Simulation summary

According to rVV10, C17H15NO4 (space group P1) (+1% biaxial strain in the (001) plane) (remark: doubtful) has an average electron effective mass of 5.11 m₀.